Relaxed structures from a DFT study of a Ga vacancy near the interface of Al2O3 on As-terminated In0.5Ga0.5As(001)

They can include metastable forms and reference structures, such as a clean host or a free molecule. Learned potentials proposed many of the starting structures, and made any amorphous part.

A periodic cell (Al58As56Ga23H4In24O81, charge -2, net moment 1 μB), relaxed in r2SCAN:
246
Lattice="11.849 0 0 0 11.7451 0 -0.5169 -0.4714 31.2563" pbc="T T T"
As 7.901 2.099 0.11
As 4.175 4.872 0.241
As 8.131 7.907 0.242
As 0.893 0.797 0.257
H 5.28 5.915 0.302
As 10.777 5.106 0.463
As 0.803 6.768 0.509
As 3.464 9.477 0.641
As 9.642 9.866 0.586
In 0.034 2.929 1.525
In 5.825 8.901 1.53
In 5.807 3.113 1.636
Ga 2.694 11.627 1.597
Ga 8.556 0.17 1.706
Ga 2.708 5.934 1.932
Ga 9.067 6.167 1.877
In 11.761 8.85 1.876
As 4.18 1.496 2.995
As 10.132 1.583 3.07
As 7.471 4.601 3.089
As 4.271 7.401 3.213
As 7.303 10.359 3.197
As 1.49 4.307 3.289
As 1.47 10.338 3.341
As 10.213 7.52 3.518
In 5.745 0.141 4.64
Ga 8.784 3.039 4.573
In 11.666 0.125 4.663
Ga 2.946 2.94 4.667
In 5.827 5.929 4.692
Ga 2.902 8.859 4.708
In -0.041 5.864 4.769
Ga 8.732 8.983 4.776
As 1.506 1.544 6.131
As 7.418 1.588 6.089
As 4.277 4.42 6.163
As 10.117 4.449 6.163
As 1.548 7.399 6.181
As 7.383 7.451 6.175
As 4.228 10.386 6.168
As 10.132 10.421 6.205
Ga 2.867 0.114 7.629
Ga 8.786 0.159 7.626
In -0.067 3.03 7.638
Ga 2.91 5.927 7.613
Ga 8.784 5.989 7.619
In -0.067 8.912 7.623
In 5.898 3.032 7.67
In 5.835 8.941 7.676
As 4.241 1.596 9.103
As 10.175 1.577 9.113
As 1.515 4.534 9.106
As 7.473 4.535 9.145
As 4.25 7.397 9.08
As 10.163 7.451 9.084
As 1.514 10.41 9.097
As 7.457 10.436 9.109
Ga 2.899 8.905 10.505
In -0.061 0.138 10.615
In 5.881 0.18 10.588
Ga 2.901 3.098 10.584
Ga 8.878 3.078 10.611
In -0.118 5.979 10.593
In 5.83 5.976 10.625
Ga 8.847 8.967 10.575
As 4.328 10.323 11.924
As 1.571 1.62 12.043
As 7.482 7.47 12.006
As 1.43 7.561 11.982
As 7.452 1.694 12.064
As 4.241 4.526 12.13
As 10.214 10.42 12.099
As 10.291 4.443 12.159
Ga 3.056 0.104 13.352
Ga 2.828 6.16 13.4
Ga 8.886 0.273 13.495
Ga 8.799 5.947 13.452
In 6.003 9.036 13.508
In 5.811 2.999 13.701
In -0.043 8.989 13.671
In 0.158 3.046 13.762
As 4.181 7.647 14.772
As 10.086 7.392 14.946
As 4.073 1.542 14.986
As 1.61 10.626 14.952
As 7.582 10.558 14.963
As 10.264 1.629 15.147
As 7.392 4.689 15.057
As 1.636 4.856 15.181
In 5.683 0.068 16.348
Ga 8.809 3.207 16.442
In 5.457 6.064 16.393
Ga 8.91 9.015 16.404
Ga 2.995 9.137 16.354
As 3.589 4.165 16.567
In -0.243 6.051 16.613
In -0.003 0.067 16.746
As 6.662 8.135 17.566
As 0.95 8.188 17.566
H 8.412 0.651 17.732
As 7.323 1.7 17.67
As 10.819 9.637 18.012
As 4.878 9.87 17.977
As 10.168 4.516 18.25
As 3.342 1.294 18.774
Al 3.04 3.72 18.923
H 1.311 7.939 19.013
O 9.511 11.342 19.634
O 1.482 4.29 19.687
O 6.953 5.651 19.673
O -0.034 1.722 19.795
Al -0.107 3.509 19.89
Al 8.704 5.55 19.931
Al 6.88 7.619 19.937
Al 7.292 1.712 20.11
O 3.892 4.826 20.177
Al 10.323 0.913 20.332
Al 1.519 0.879 20.353
O 9.028 2.188 20.434
O 8.727 7.31 20.406
O 6.892 9.347 20.395
Al 8.219 10.508 20.388
O 6.985 0.017 20.523
Al 5.52 5.359 20.671
Al 5.494 10.565 20.659
O 5.922 2.658 20.751
Al 2.221 5.474 20.9
O 5.408 7.122 20.979
Al 4.201 1.685 21.052
O 0.739 11.248 21.081
O 2.586 7.194 21.265
O 8.844 4.735 21.533
O 4.707 0.124 21.641
O 2.331 1.869 21.605
O 0.407 5.944 21.56
O 11.22 3.43 21.666
Al 9.65 8.12 21.735
O 11.399 8.49 21.778
O 9.097 9.838 21.818
Al 4.095 7.919 21.914
O 4.575 9.574 21.871
Al 9.288 3.054 22.013
O 10.406 0.795 22.167
Al 0.444 10.034 22.238
O 6.282 4.939 22.297
Al 1.014 7.493 22.251
Al 6.114 3.157 22.51
O 2.27 4.663 22.458
O 7.723 2.34 22.624
O 4.398 2.656 22.676
Al 0.393 4.622 22.752
Al 7.925 5.599 22.793
Al 2.645 3.032 22.913
O 1.791 9.144 22.861
Al 9.699 11.047 22.941
O 8.944 7.051 22.997
Al 11.427 1.957 23.156
Al 4.63 10.974 23.269
O 0.929 3.037 23.592
O 3.954 7.5 23.678
O 11.2 10.479 23.653
O 9.996 2.828 23.76
O 8.41 -0.141 23.952
O 5.862 0.671 24.002
O 1.154 7.136 24.008
O 3.431 0.497 24.12
Al 7.449 1.364 24.079
O 5.966 9.889 24.137
O 8.294 4.71 24.297
O 11.345 5.117 24.306
O 6.133 3.132 24.413
Al 2.463 8.454 24.431
O 0.274 1.05 24.524
Al 4.591 1.861 24.507
O 6.854 6.635 24.529
Al 8.556 7.409 24.735
O 8.789 9.093 24.7
O 3.597 9.887 24.692
O 3.079 3.11 24.754
Al 7.554 10.245 24.773
Al 9.901 4.229 24.895
Al 5.135 7.006 24.852
Al 6.609 4.757 25.07
Al -0.191 11.278 25.161
Al 1.407 2.26 25.298
O 4.871 5.324 25.343
Al 0.623 6.092 25.303
Al 2.904 11.352 25.597
O 7.883 1.595 25.817
Al 5.16 9.788 25.773
O 1.239 10.581 25.842
Al 3.418 4.471 25.867
O 2.21 5.681 25.987
O 9.465 6.669 26.002
O 2.124 8.277 26.222
O 10.419 0.132 26.335
O 4.84 1.966 26.328
O 5.131 8.048 26.28
O 2.337 1.136 26.376
O 0.688 3.352 26.405
O 6.907 10.187 26.425
O 9.752 3.44 26.468
Al 9.481 1.653 26.591
Al 6.498 2.394 26.619
O 6.799 4.156 26.722
O 4.281 10.973 26.793
O 0.145 6.694 26.907
O 11.027 9.194 27.142
Al 10.402 7.497 27.238
Al 1.035 9.421 27.237
Al 1.995 6.869 27.446
O 3.314 3.749 27.521
Al 3.395 1.928 27.566
Al 10.578 10.806 27.808
Al 5.062 7.574 28.01
Al 7.61 9.945 28.026
Al 0.965 3.533 28.089
O 3.708 6.445 28.203
O 8.379 8.39 28.19
O 6.831 1.991 28.298
Al 9.573 3.678 28.283
Al 6.657 4.835 28.332
O 9.316 1.88 28.366
O 0.373 11.023 28.358
O 6.471 6.576 28.454
Al 4.673 11.106 28.548
O 8.959 11.073 28.451
O 1.69 8.381 28.6
O 1.771 2.039 28.721
O 11.21 4.036 28.781
O 8.354 4.881 28.819
O 1.538 5.213 28.758
O 4.598 9.093 28.79
O 4.396 1.223 28.894
O 10.24 6.732 28.872
O 6.496 11.084 28.882
Al 7.901 0.733 29.042
Al 3.486 4.834 28.979
Al 8.349 6.845 29.075
O 2.884 10.975 29.132
O 5.326 4.028 29.163
Al 1.455 0.355 29.318
Al -0.237 5.669 29.433
Al 2.946 9.233 29.543
Al 5.627 2.281 29.576
H 9.521 9.601 30.403

A periodic cell (Al58As56Ga23H4In24O81, charge -3), relaxed in r2SCAN:
246
Lattice="11.849 0 0 0 11.7451 0 -0.5169 -0.4714 31.2563" pbc="T T T"
As 7.944 2.071 0.149
As 0.969 0.847 0.325
As 4.182 4.766 0.291
As 0.663 6.613 0.304
As 8.06 7.879 0.335
As 10.645 4.945 0.426
H 5.267 5.825 0.414
As 3.35 9.368 0.482
As 9.605 9.819 0.616
In 5.69 8.853 1.513
In -0.012 2.889 1.603
Ga 2.665 11.518 1.612
Ga 8.511 0.112 1.719
In 5.786 3.037 1.678
Ga 2.6 5.869 1.828
In 11.76 8.694 1.775
Ga 9.04 6.056 1.901
As 4.15 1.413 3.013
As 10.08 1.507 3.101
As 7.42 4.531 3.13
As 4.161 7.329 3.175
As 7.214 10.301 3.179
As 1.437 4.298 3.303
As 1.405 10.212 3.307
As 10.181 7.467 3.492
In 11.626 0.023 4.644
Ga 2.893 2.883 4.648
Ga 8.731 2.966 4.595
In 5.696 0.075 4.664
In 5.737 5.873 4.673
Ga 2.828 8.774 4.705
Ga 8.667 8.918 4.739
In 11.74 5.821 4.786
As 1.454 1.466 6.108
As 7.362 1.518 6.105
As 7.315 7.388 6.148
As 4.201 4.363 6.166
As 10.059 4.387 6.168
As 1.479 7.338 6.2
As 4.16 10.306 6.157
As 10.064 10.346 6.19
Ga 2.808 0.034 7.621
Ga 8.726 0.084 7.622
In -0.122 2.952 7.617
Ga 2.828 5.861 7.629
Ga 8.705 5.919 7.605
In 11.699 8.842 7.628
In 5.814 2.951 7.663
In 5.766 8.868 7.664
As 4.189 1.494 9.11
As 10.106 1.516 9.094
As 1.44 4.45 9.106
As 7.377 4.471 9.118
As 4.173 7.344 9.08
As 10.076 7.376 9.08
As 1.447 10.334 9.087
As 7.386 10.36 9.1
Ga 2.817 8.835 10.528
In -0.121 0.079 10.582
In 5.821 0.071 10.623
Ga 2.846 3.011 10.571
Ga 8.777 3.013 10.572
In 5.733 5.897 10.613
In 11.642 5.899 10.59
Ga 8.749 8.883 10.574
As 1.472 1.577 12.012
As 1.391 7.425 11.981
As 7.351 7.405 12.003
As 4.244 10.241 11.978
As 10.146 10.354 12.044
As 7.395 1.625 12.063
As 4.162 4.448 12.116
As 10.118 4.401 12.119
Ga 3.001 0.13 13.33
Ga 8.832 0.18 13.467
Ga 2.656 5.942 13.497
Ga 8.629 5.887 13.475
In 5.828 8.845 13.594
In -0.129 8.874 13.568
In 5.755 2.962 13.689
In 0.044 3.094 13.658
As 1.618 10.451 14.812
As 4.101 7.343 14.924
As 9.979 7.355 14.883
As 7.493 10.462 14.875
As 4.006 1.547 14.995
As 10.246 1.577 15.053
As 1.627 4.499 15.199
As 7.261 4.633 15.151
In 5.685 0.061 16.278
In -0.213 5.953 16.328
Ga 2.94 9.008 16.344
Ga 8.82 8.983 16.349
Ga 8.847 3.186 16.405
In -0.006 -0.075 16.453
In 5.224 5.778 16.774
As 0.82 8.135 17.471
As 6.617 8.081 17.475
As 7.451 1.569 17.586
H 8.577 0.561 17.686
As 10.773 9.694 17.903
As 4.879 9.845 17.918
As 1.706 1.312 18.114
As 10.288 4.486 18.11
As 4.056 1.919 18.411
Al 3.589 4.281 18.62
H 1.124 7.816 18.918
Al 0.495 3.282 19.009
O 1.84 4.496 19.265
O 7.069 5.755 19.603
O 9.664 -0.257 19.743
Al 8.833 5.669 19.802
Al 7.002 7.714 19.843
Al 7.36 1.723 20.004
O 4.11 4.998 20.198
O -0.084 2.076 20.288
O 8.856 7.427 20.284
O 7.032 9.437 20.27
O 9.027 2.283 20.39
Al 8.357 10.6 20.4
O 7.077 0.067 20.536
Al 1.346 0.934 20.496
Al 5.589 10.602 20.504
Al 10.344 1.059 20.579
Al 5.707 5.494 20.708
O 6.075 2.681 20.763
Al 2.298 5.466 20.77
Al 4.306 1.837 20.928
O 5.588 7.247 20.986
O 2.687 7.221 21.143
O 0.647 11.294 21.233
O 4.691 0.188 21.372
O 2.493 1.864 21.449
O 8.866 4.928 21.407
O 0.472 5.867 21.384
Al 9.698 8.172 21.685
Al 9.28 3.282 21.811
Al 4.188 7.993 21.839
O 11.444 8.463 21.758
O 4.732 9.659 21.835
O 9.178 9.893 21.837
Al 1.08 7.423 22.071
O 2.327 4.59 22.27
O 6.393 4.975 22.306
Al 0.409 10.005 22.326
O 10.333 0.881 22.393
Al 6.208 3.172 22.523
O 10.86 3.568 22.46
O 4.456 2.694 22.622
O 7.946 2.571 22.726
Al 2.683 3.023 22.837
Al 8.03 5.649 22.807
O 1.786 9.058 22.816
Al 0.486 4.791 22.893
O 9.019 7.119 22.96
Al 9.687 11.041 23.09
Al 4.852 11.181 23.069
Al 11.328 2.094 23.437
O 1.026 3.101 23.645
O 4.046 7.543 23.591
O 5.991 0.857 23.669
O 1.379 6.675 23.682
O 11.216 10.457 23.76
O 8.364 -0.078 24.012
Al 7.576 1.517 24.103
O 3.638 0.294 24.153
O 5.81 10.077 24.222
O 8.448 4.763 24.314
Al 2.408 8.289 24.294
O 0.543 0.996 24.449
O 6.221 3.174 24.401
Al 4.673 1.852 24.475
O 6.94 6.671 24.489
O 8.69 9.22 24.544
O 11.409 5.232 24.561
O 3.191 3.103 24.726
Al 8.608 7.528 24.674
O 10.2 2.504 24.754
Al 5.199 7.014 24.786
Al 7.456 10.349 24.808
Al 10.006 4.287 25.102
Al 6.7 4.788 25.057
O 3.359 9.554 25.128
O 4.93 5.339 25.221
Al -0.114 11.363 25.213
Al 1.514 2.277 25.305
Al 0.705 6.36 25.384
O 1.089 8.107 25.57
Al 2.916 11.262 25.67
Al 3.491 4.518 25.819
Al 5.062 9.725 25.84
O 7.926 1.666 25.862
O 9.521 6.982 26.022
O 2.341 5.832 26.066
O 1.209 10.632 26.07
O 10.484 0.231 26.325
O 2.466 1.142 26.336
O 4.989 1.863 26.269
O 5.173 7.959 26.285
Al 9.65 1.909 26.408
O 0.793 3.304 26.487
O 6.88 10.116 26.458
Al 6.572 2.438 26.658
O 9.625 3.778 26.73
O 6.77 4.22 26.733
O 4.338 11.012 26.827
Al 0.873 9.135 26.966
O 3.592 3.748 27.424
O 0.273 6.536 27.42
O 10.96 9.3 27.351
Al 3.526 1.937 27.507
Al 9.915 7.856 27.459
Al 2.095 6.54 27.744
Al 10.63 11.042 27.863
Al 5.126 7.546 28.031
Al 7.59 10.028 28.059
Al 0.995 3.482 28.182
O 2.002 8.393 28.162
O 8.331 8.431 28.246
O 9.45 1.897 28.334
O 6.935 2.098 28.345
Al 6.695 4.8 28.377
O 3.839 6.376 28.358
Al 9.589 3.697 28.487
O 6.523 6.556 28.49
O 8.967 11.104 28.451
O 0.264 -0.38 28.587
Al 4.739 11.183 28.553
O 1.95 2.087 28.754
O 11.277 4.109 28.842
O 1.811 5.018 28.797
O 4.709 9.105 28.755
O 4.496 1.267 28.873
O 10.033 6.796 28.906
O 6.526 11.171 28.904
Al 8.047 0.832 29.001
Al 3.654 4.681 29.012
O 8.311 4.85 29.02
Al -0.287 5.867 29.026
Al 8.231 6.816 29.239
O 2.962 11.031 29.153
O 5.4 4.007 29.266
Al 1.547 0.443 29.391
Al 3.019 9.275 29.381
Al 5.723 2.257 29.636
H 9.401 9.584 30.417

A periodic cell (Al58As56Ga23H4In24O81, charge -3), relaxed in r2SCAN:
246
Lattice="11.849 0 0 0 11.7451 0 -0.5169 -0.4714 31.2563" pbc="T T T"
As 7.899 2.106 0.103
As 0.874 0.793 0.25
As 4.167 4.871 0.237
As 8.118 7.904 0.235
H 5.271 5.914 0.3
As 10.759 5.104 0.453
As 0.788 6.765 0.505
As 3.442 9.471 0.642
As 9.629 9.866 0.577
In 0.014 2.928 1.516
In 5.808 8.896 1.522
In 5.794 3.107 1.626
Ga 2.676 11.625 1.591
Ga 8.545 0.172 1.695
Ga 2.694 5.933 1.925
Ga 9.05 6.165 1.867
In 11.744 8.85 1.87
As 4.161 1.494 2.979
As 10.117 1.584 3.061
As 7.455 4.599 3.077
As 4.256 7.398 3.206
As 7.286 10.362 3.179
As 1.472 4.305 3.275
As 1.452 10.338 3.334
As 10.195 7.517 3.507
In 5.725 0.14 4.628
Ga 8.765 3.04 4.563
In 11.65 0.128 4.658
Ga 2.924 2.937 4.656
In 5.814 5.924 4.684
Ga 2.884 8.859 4.701
In -0.058 5.862 4.761
Ga 8.711 8.984 4.762
As 1.489 1.543 6.126
As 7.395 1.591 6.069
As 4.252 4.42 6.141
As 10.098 4.45 6.151
As 1.529 7.401 6.167
As 7.363 7.457 6.161
As 4.209 10.386 6.156
As 10.109 10.422 6.186
Ga 2.849 0.107 7.629
Ga 8.764 0.163 7.606
In -0.085 3.035 7.634
In 5.859 3.022 7.65
Ga 2.898 5.935 7.601
Ga 8.762 5.992 7.607
In -0.089 8.917 7.609
In 5.812 8.941 7.672
As 4.229 1.58 9.098
As 10.145 1.578 9.089
As 1.517 4.535 9.082
As 7.414 4.547 9.102
As 4.222 7.41 9.077
As 10.141 7.459 9.065
As 1.493 10.402 9.088
As 7.437 10.442 9.091
Ga 2.879 8.916 10.531
In -0.069 0.154 10.594
In 5.861 0.158 10.602
Ga 2.895 3.095 10.583
Ga 8.813 3.085 10.55
In -0.103 6.004 10.556
In 5.79 5.978 10.624
Ga 8.814 8.97 10.562
As 1.526 1.652 12.024
As 7.414 1.714 12.05
As 10.228 4.469 12.02
As 1.463 7.513 12.004
As 7.432 7.493 11.99
As 4.281 10.351 11.964
As 4.218 4.53 12.134
As 10.205 10.422 12.067
Ga 8.829 0.248 13.443
Ga 3.102 0.267 13.372
Ga 8.824 5.979 13.368
Ga 2.704 6.003 13.54
In 5.893 8.973 13.545
In 0.096 3.203 13.639
In -0.032 8.964 13.613
In 5.814 3.065 13.739
As 10.081 7.411 14.911
As 4.14 7.525 14.873
As 1.703 10.6 14.89
As 7.517 10.557 14.909
As 10.217 1.7 15.012
As 7.493 4.737 14.987
As 4.041 1.715 15.091
As 1.679 4.53 15.23
In 11.54 -0.196 16.235
In 5.682 0.151 16.331
Ga 8.871 9.036 16.343
In -0.16 5.959 16.408
Ga 3.026 9.112 16.404
Ga 8.815 3.254 16.463
In 5.65 6.081 16.466
As 4.774 3.874 17.255
As 0.921 8.162 17.475
H 8.5 0.627 17.648
As 7.386 1.683 17.64
As 6.762 8.209 17.584
As 10.846 9.691 17.926
As 4.936 9.927 17.975
As 10.249 4.55 18.227
As 3.307 1.203 18.808
H 1.222 7.913 18.938
Al 3.227 3.689 19.007
O 1.574 4.26 19.684
O 7.037 5.693 19.721
O 9.546 11.292 19.669
O -0.023 1.69 19.757
Al -0.028 3.485 19.86
Al 8.791 5.562 19.924
Al 6.933 7.611 19.956
Al 7.293 1.691 20.06
Al 10.337 0.895 20.324
Al 1.517 0.839 20.378
O 9.028 2.157 20.423
O 3.914 4.8 20.363
O 8.808 7.328 20.401
Al 8.226 10.492 20.405
O 6.991 -0.002 20.49
O 6.905 9.325 20.452
Al 5.567 5.346 20.655
Al 5.498 10.549 20.656
O 5.938 2.607 20.767
Al 2.253 5.446 20.934
O 5.431 7.111 20.971
Al 4.207 1.647 21.064
O 0.691 11.244 21.121
O 2.592 7.183 21.274
O 8.917 4.711 21.521
O 2.32 1.843 21.637
O 0.415 5.926 21.56
O 4.746 0.107 21.674
O 11.272 3.386 21.651
Al 9.66 8.119 21.766
O 11.406 8.475 21.799
O 9.101 9.832 21.849
Al 4.113 7.893 21.908
O 4.56 9.558 21.866
Al 9.313 3.011 21.998
O 10.397 0.809 22.172
O 6.33 4.913 22.292
Al 1.025 7.475 22.25
Al 0.435 10.016 22.267
Al 6.128 3.134 22.506
O 2.258 4.662 22.51
O 7.746 2.334 22.648
O 4.406 2.636 22.689
Al 0.396 4.605 22.754
Al 7.974 5.55 22.762
Al 2.651 3.023 22.923
O 1.792 9.139 22.874
Al 9.705 11.061 22.941
O 8.927 7.036 23.003
Al 11.452 1.952 23.146
Al 4.633 10.947 23.275
O 0.935 3.031 23.618
O 3.962 7.49 23.682
O 11.188 10.469 23.67
O 10.023 2.829 23.754
O 8.418 -0.157 23.968
O 5.875 0.654 24.036
O 1.162 7.128 24.011
O 3.441 0.48 24.129
Al 7.46 1.351 24.089
O 5.968 9.866 24.139
O 8.305 4.71 24.298
O 11.348 5.116 24.306
O 6.141 3.122 24.425
Al 2.47 8.441 24.43
O 0.284 1.034 24.521
Al 4.598 1.846 24.51
O 6.846 6.626 24.587
Al 8.539 7.378 24.747
O 8.78 9.061 24.73
O 3.601 9.875 24.701
O 3.085 3.091 24.766
Al 7.557 10.226 24.774
Al 9.909 4.22 24.891
Al 5.129 6.997 24.871
Al 6.612 4.76 25.063
Al -0.189 11.272 25.168
Al 1.408 2.249 25.301
O 4.864 5.311 25.346
Al 0.629 6.082 25.301
Al 2.906 11.341 25.602
O 7.896 1.593 25.823
Al 5.161 9.782 25.778
O 1.24 10.571 25.848
Al 3.417 4.456 25.869
O 2.21 5.668 25.993
O 9.467 6.648 26.01
O 2.126 8.266 26.223
O 10.428 0.13 26.344
O 4.84 1.96 26.336
O 5.119 8.046 26.294
O 2.335 1.123 26.384
O 0.687 3.337 26.414
O 6.902 10.188 26.427
O 9.759 3.437 26.47
Al 9.49 1.652 26.596
Al 6.5 2.397 26.603
O 6.803 4.158 26.718
O 4.279 10.963 26.802
O 0.149 6.685 26.907
O 11.026 9.185 27.143
Al 10.407 7.486 27.231
Al 1.035 9.41 27.236
Al 1.997 6.86 27.446
O 3.309 3.741 27.528
Al 3.397 1.92 27.567
Al 10.577 10.798 27.811
Al 5.06 7.572 28.02
Al 7.605 9.946 28.026
Al 0.967 3.527 28.094
O 3.707 6.441 28.21
O 8.368 8.392 28.197
O 6.831 1.99 28.287
Al 9.574 3.679 28.282
Al 6.657 4.832 28.327
O 9.319 1.881 28.371
O 0.371 11.012 28.362
O 8.957 11.073 28.448
O 6.469 6.572 28.457
O 1.689 8.374 28.601
Al 4.672 11.102 28.554
O 1.77 2.033 28.729
O 11.212 4.035 28.783
O 8.354 4.88 28.816
O 1.538 5.21 28.76
O 4.596 9.09 28.804
O 4.396 1.218 28.899
O 10.239 6.732 28.869
O 6.494 11.083 28.887
Al 7.901 0.736 29.037
Al 3.487 4.829 28.981
Al 8.347 6.844 29.072
O 2.882 10.972 29.138
O 5.327 4.026 29.161
Al 1.45 0.35 29.319
Al -0.237 5.67 29.429
Al 2.94 9.23 29.547
Al 5.631 2.279 29.567
H 9.512 9.597 30.395

A periodic cell (Al58As56Ga23H4In24O81, charge -3), relaxed in r2SCAN:
246
Lattice="11.849 0 0 0 11.7451 0 -0.5169 -0.4714 31.2563" pbc="T T T"
As 7.953 2.071 0.132
As 0.88 0.768 0.216
As 4.149 4.792 0.235
As 0.649 6.588 0.325
As 8.058 7.865 0.296
As 10.622 4.926 0.419
H 5.238 5.842 0.387
As 3.387 9.389 0.589
As 9.586 9.804 0.614
In 11.792 2.837 1.543
In 5.755 3.025 1.625
In 5.718 8.82 1.565
Ga 2.609 11.529 1.59
Ga 8.493 0.099 1.706
Ga 2.566 5.845 1.824
In 11.725 8.667 1.78
Ga 9.006 6.042 1.88
As 4.096 1.416 2.975
As 10.052 1.485 3.092
As 7.373 4.514 3.107
As 4.131 7.288 3.183
As 7.208 10.296 3.191
As 1.396 4.245 3.265
As 1.354 10.212 3.294
As 10.138 7.442 3.488
In 5.631 0.054 4.635
Ga 2.841 2.864 4.638
Ga 8.681 2.946 4.574
In 11.569 -0.005 4.654
In 5.689 5.826 4.68
Ga 2.782 8.757 4.684
Ga 8.632 8.892 4.747
In 11.698 5.775 4.754
As 1.399 1.45 6.097
As 7.298 1.498 6.083
As 7.259 7.365 6.138
As 4.101 10.291 6.142
As 4.137 4.333 6.174
As 10.004 4.366 6.151
As 1.42 7.313 6.175
As 10.008 10.322 6.202
Ga 2.74 0.016 7.608
Ga 8.65 0.062 7.619
In 11.667 2.933 7.606
Ga 2.76 5.846 7.625
Ga 8.645 5.896 7.593
In 5.703 8.844 7.649
In 11.641 8.807 7.626
In 5.745 2.912 7.664
As 4.108 1.463 9.114
As 10.044 1.494 9.077
As 1.366 4.434 9.108
As 7.304 4.451 9.099
As 4.099 7.338 9.075
As 10.002 7.356 9.078
As 1.377 10.322 9.075
As 7.302 10.341 9.101
Ga 8.7 2.986 10.542
Ga 2.743 8.837 10.524
In 5.713 0.023 10.636
In 11.652 0.054 10.581
Ga 2.76 2.983 10.578
In 5.654 5.875 10.594
In 11.566 5.886 10.594
Ga 8.668 8.864 10.574
As 1.387 1.548 12.033
As 7.312 1.593 12.018
As 1.303 7.445 11.966
As 7.246 7.395 12
As 4.136 10.222 12.035
As 10.061 10.336 12.044
As 4.083 4.43 12.105
As 10.015 4.384 12.098
Ga 2.873 0.099 13.417
Ga 2.564 5.946 13.449
Ga 8.714 0.153 13.451
Ga 8.532 5.875 13.454
In 5.702 2.933 13.643
In -0.108 3.043 13.642
In 5.716 8.793 13.638
In -0.198 8.892 13.589
As 9.884 7.348 14.846
As 7.397 10.425 14.889
As 1.467 10.476 14.926
As 10.097 1.519 15.048
As 3.981 1.552 15
As 3.983 7.274 14.984
As 1.497 4.498 15.126
As 7.159 4.615 15.131
In 5.582 0 16.283
In 11.519 5.938 16.286
Ga 8.724 3.151 16.373
Ga 8.704 8.916 16.353
Ga 2.819 8.982 16.372
In -0.175 -0.021 16.644
In 5.105 5.633 16.799
As 1.43 2.09 17.087
As 6.492 7.998 17.48
As 0.705 8.076 17.489
As 7.273 1.604 17.612
H 8.364 0.555 17.689
As 10.637 9.605 17.922
As 4.792 9.802 17.943
As 10.153 4.513 18.081
As 3.365 1.534 18.637
Al 3.48 4.106 18.768
Al 0.398 3.382 18.881
H 0.983 7.713 18.931
O 1.765 4.512 19.387
O 7.028 5.755 19.64
O 9.683 -0.251 19.715
Al 8.795 5.69 19.782
Al 6.963 7.716 19.847
Al 7.367 1.722 20.022
O 0.074 2.013 20.061
O 7.027 9.45 20.226
O 9.076 2.267 20.333
O 4.072 4.913 20.293
O 8.831 7.435 20.294
Al 8.371 10.597 20.359
Al 1.574 1.05 20.461
Al 10.456 1.065 20.463
Al 5.598 10.616 20.509
O 7.097 0.067 20.555
Al 5.671 5.501 20.746
O 6.037 2.647 20.787
Al 2.261 5.505 20.863
O 5.544 7.255 21.002
Al 4.296 1.881 21.095
O 0.812 11.365 21.085
O 2.675 7.252 21.203
O 4.699 0.217 21.385
O 8.917 4.917 21.374
O 0.457 5.94 21.515
O 2.508 1.962 21.639
Al 9.334 3.265 21.749
Al 9.738 8.195 21.66
O -0.355 8.56 21.704
O 9.18 9.903 21.808
Al 4.18 8.037 21.885
O 4.783 9.689 21.868
Al 1.084 7.518 22.143
Al 0.521 10.107 22.222
O 10.431 0.906 22.294
O 10.943 3.518 22.345
O 6.44 4.981 22.309
O 2.308 4.711 22.425
Al 6.267 3.178 22.551
O 8.008 2.584 22.692
O 4.495 2.799 22.7
Al 8.094 5.641 22.77
O 1.869 9.188 22.825
Al 0.424 4.737 22.889
O 9.056 7.126 22.939
Al 2.708 3.136 22.969
Al 9.761 11.09 22.984
Al 4.926 11.209 23.089
Al 11.376 2.093 23.418
O 6.073 0.937 23.624
O 4.058 7.557 23.626
O 1.023 3.136 23.711
O 11.28 10.5 23.653
O 1.281 7.041 23.844
O 8.479 -0.062 23.988
O 3.737 0.38 24.148
Al 7.678 1.531 24.093
O 5.958 10.154 24.204
O 8.494 4.79 24.295
O 0.588 0.991 24.407
O 6.298 3.212 24.422
Al 2.468 8.415 24.371
Al 4.749 1.907 24.484
O -0.395 5.252 24.513
O 6.967 6.689 24.532
O 8.803 9.188 24.578
O 10.22 2.537 24.707
Al 8.667 7.498 24.677
O 3.204 3.105 24.779
Al 5.222 7.034 24.811
Al 7.601 10.35 24.806
O 3.537 9.686 24.998
Al 10.04 4.343 25.123
Al 6.746 4.834 25.067
Al -0.054 11.337 25.141
Al 1.512 2.257 25.333
O 4.947 5.359 25.266
Al 0.713 6.403 25.415
Al 3.016 11.306 25.62
Al 5.186 9.789 25.811
O 7.995 1.663 25.858
Al 3.514 4.514 25.852
O 1.314 10.587 25.897
O 2.24 5.663 26.036
O 9.616 6.868 25.969
O 1.622 8.047 26.027
O 10.591 0.228 26.313
O 2.505 1.128 26.346
O 5.038 1.919 26.28
O 5.207 8.026 26.277
Al 9.737 1.926 26.398
O 6.988 10.124 26.446
O 0.67 3.161 26.524
Al 6.646 2.465 26.647
O 9.664 3.784 26.73
O 6.826 4.248 26.733
O 4.411 11.024 26.834
O 11.034 9.252 27.225
Al 1.011 9.389 27.207
O 0.154 6.57 27.322
Al 10.187 7.679 27.408
Al 3.567 1.922 27.521
O 3.518 3.732 27.46
Al 2.073 6.767 27.544
Al 10.701 10.956 27.795
Al 5.152 7.579 28.012
Al 7.723 9.973 28.038
Al 1.01 3.452 28.177
O 3.816 6.428 28.21
O 8.481 8.378 28.183
O 9.497 1.888 28.318
O 6.983 2.107 28.337
Al 6.711 4.843 28.37
O 1.939 8.434 28.446
O 0.502 11.029 28.38
O 9.077 11.083 28.448
Al 9.618 3.701 28.494
O 6.546 6.596 28.475
Al 4.821 11.161 28.564
O 1.725 5.126 28.729
O 1.939 2.024 28.752
O 4.747 9.108 28.798
O 4.554 1.258 28.868
O 11.308 4.068 28.871
O 10.141 6.738 28.949
O 6.632 11.139 28.868
Al 8.087 0.807 28.972
Al 3.598 4.775 28.962
O 8.336 4.872 28.995
Al -0.142 5.809 29.025
O 5.391 4.046 29.217
Al 8.323 6.827 29.191
O 3.053 11.021 29.202
Al 1.587 0.352 29.342
Al 3.094 9.273 29.523
Al 5.753 2.302 29.609
H 9.396 9.575 30.419
